PET-OMAD-S (machine-learned potential) predicts that Li2 Pb1 Se2 (space group P-3m1) has a Hill-averaged shear modulus GH of 21.51 GPa, a Young's modulus (Voigt–Reuss–Hill average) of 54.37 GPa, an elastic modulus C11 of 62.94 GPa, an elastic modulus C12 of 22.23 GPa, an elastic modulus C13 of 26.88 GPa and an elastic modulus C33 of 68.45 GPa.